DFT results

compound; symmetry; method; result
O4SnV; No. 65; G0W0@HSE06; "least direct gap within one spin by G0W0 from HSE06 2.93 eV; splitting of the conduction edge between the spins by G0W0 from HSE06 0.57 eV; band gap by G0W0 from HSE06 2.83 eV; splitting of the valence edge between the spins by G0W0 from HSE06 0.81 eV"
Ba2BeN2; No. 139; hybrid DFT (HSE06); "calculated least direct gap 1.71 eV; calculated band gap with spin-orbit coupling 1.65 eV"